{"compound": "tetragonal P42/nmc ZrO₂ with Y substituting 12.5% of the cation sites and charge-compensating vacancies on 3.12% of the O sites", "system": "epitaxial constraint: polar phase (111), biaxial strain -2%, orientation of lowest energy for this phase, 1 SQS, Zr₂₈Y₄O₆₂", "method": "r2SCAN+rVV10", "average in-plane stress (positive = tensile, negative = compressive) [GPa]": -2.6}